Computed values

Q: What does DFT (r2SCAN) give for an O atom (bonded to 2 In and 1 Ga; 2.95 Å from the defect) at an O vacancy holding two H (charge +2; as one H on metal and a hydroxyl; the missing O was bonded to 2 In and 2 Zn; nearest metals In at 2.0 Å, In at 2.2 Å, Zn at 2.2 Å, Zn at 2.3 Å and Ga at 3.4 Å) in low-density non-crystalline InGaZnO4 (mass density 5.24 g/cm³) (remark: such values missed their lab check; a learned potential made the glass)?
A: The ¹⁷O C_Q is 5.24 MHz and the EFG asymmetry parameter η is 0.41.